DFT results

Within LAK on r²SCAN geometries, a Ga atom (bonded to 4 O; 2.65 Å from the defect) at an O vacancy (charge +2; the missing O was bonded to 2 Ga and 1 Zn; nearest metals Zn at 1.7 Å, Ga at 2.6 Å, Ga at 2.8 Å, Ga at 3.6 Å and Ga at 3.7 Å) in InGaZnO4 in a low-density amorphous state at 5.24 g/cm³ (remark: such values missed their lab check; a learned potential made the glass; includes a lasting rearrangement of the glass) is found to have a ⁷¹Ga C_Q of 24.8 MHz.